Calculated properties

r²SCAN run on Cs2HfTe3O12 (R-3m, no. 166) finished: enthalpy of formation = -1.80 eV atom⁻¹
r²SCAN run on RbSbTeO6 (Imma, no. 74) finished: enthalpy of formation = -1.53 eV atom⁻¹
r2SCANh run on NaN3 (R-3m) finished: enthalpy of formation = -0.10 eV atom⁻¹; vs experimental value: formation enthalpy = 21.7 kJ/mol (298.15 K)
r2SCANh run on cesium tin arsenide (Cs2SnAs2) (Ibam, no. 72) finished: enthalpy of formation = -0.59 eV atom⁻¹
r²SCAN run on barium aluminum germanide (Ba3Al2Ge3) (P-62m, no. 189) finished: enthalpy of formation = -0.57 eV atom⁻¹
r²SCAN run on AgBi3 intermetallic (Imm2, no. 44) finished: enthalpy of formation = 0.18 eV atom⁻¹
r²SCAN run on Er2Cu2In intermetallic (P4/mbm, no. 127) finished: enthalpy of formation = -0.46 eV atom⁻¹
r²SCAN run on Cu2GaAlTe2S2 (C2, no. 5) finished: enthalpy of formation = -0.54 eV atom⁻¹
r2SCAN+rVV10 run on hafnium tantalum telluride (HfTa2Te6) (C2/m, no. 12) finished: enthalpy of formation = -0.57 eV atom⁻¹
r2SCAN+rVV10 run on AgIn3As2S2 (P-4m2, no. 115) finished: enthalpy of formation = -0.43 eV atom⁻¹
HSE06 run on cesium hafnium sulfide (Cs2HfS3) (Cmcm, no. 63) finished: enthalpy of formation = -1.67 eV atom⁻¹
r²SCAN run on half-Heusler zirconium nickel tin finished: enthalpy of formation = -0.75 eV atom⁻¹
r2SCAN+D4 run on La2Au intermetallic (Pnma, no. 62) finished: enthalpy of formation = -0.62 eV atom⁻¹
r²SCAN run on scandium molybdenum nitride (Sc3MoN4) (P-1, no. 2) finished: enthalpy of formation = -1.79 eV atom⁻¹
PBEsol run on scheelite-type hafnium germanate finished: enthalpy of formation = -2.67 eV atom⁻¹
rev-vdW-DF2 run on ZrSb (Cmcm) finished: enthalpy of formation = -0.73 eV atom⁻¹
r²SCAN run on yttrium pyrogermanate (Y2Ge2O7) (P-1, no. 2) finished: enthalpy of formation = -2.79 eV atom⁻¹
r²SCAN run on Ba3Fe2O6 (I4/mmm) finished: enthalpy of formation = -2.44 eV atom⁻¹
HSE06 run on BaAgSeF (P4/nmm) finished: enthalpy of formation = -2.21 eV atom⁻¹
r²SCAN run on vanadium oxide (V8O) (P42/mnm, no. 136) finished: enthalpy of formation = -0.55 eV atom⁻¹
r2SCAN+rVV10 run on Hg5Re2O10 (P21/c) finished: enthalpy of formation = -1.15 eV atom⁻¹
r²SCAN run on NpNiRu intermetallic (Imma, no. 74) finished: enthalpy of formation = -0.28 eV atom⁻¹
HSE06 run on barium tantalum oxide (Ba4Ta2O9) (P321, no. 150) finished: enthalpy of formation = -3.08 eV atom⁻¹
r2SCAN+rVV10 run on NaSrDyWO6 (F-43m, no. 216) finished: enthalpy of formation = -2.96 eV atom⁻¹
r2SCAN+rVV10 run on MgAu2Ga2 intermetallic (Pmmn, no. 59) finished: enthalpy of formation = -0.34 eV atom⁻¹
r²SCAN run on Au5CdAl2 intermetallic (Immm, no. 71) finished: enthalpy of formation = -0.29 eV atom⁻¹
r²SCAN run on GdCuSi2 (Cmcm) finished: enthalpy of formation = -0.60 eV atom⁻¹
r2SCAN+rVV10 run on AuTl2Bi intermetallic (Cmcm, no. 63) finished: enthalpy of formation = -0.01 eV atom⁻¹
r2SCAN+rVV10 run on alpha-PbO2-type SnO2 (Pbcn) finished: enthalpy of formation = -1.94 eV atom⁻¹; vs experimental value: SnO2 (P42/mnm): formation enthalpy = -579 kJ/mol (298 K)
r²SCAN run on TiMoN2 (P-6m2) finished: enthalpy of formation = -1.08 eV atom⁻¹
r²SCAN run on cesium niobium fluoride (Cs2NbF6) (P-3m1, no. 164) finished: enthalpy of formation = -3.28 eV atom⁻¹
r²SCAN run on SrHfTeO6 (P312, no. 149) finished: enthalpy of formation = -2.56 eV atom⁻¹